alpha-aluminum oxide, C–Y complex (C_Al–Y_Al), charge state +1 by DFT (r2SCAN) (remark: such values missed their lab check, which had only other elements) -> Al 2p XPS binding energy shift from the pristine host (initial-state approximation, one atom 3.0 Å away from the defect center) 0.80 eV, Al 2p XPS binding energy shift from the pristine host (initial-state approximation, one atom 4.2 Å away from the defect center) 0.63 eV, Al 2p XPS binding energy shift from the pristine host (initial-state approximation, one atom 4.4 Å away from the defect center) 0.68 eV